- YSr2SbO6 (P21/c): HSE06 formation energy -2.75 eV/atom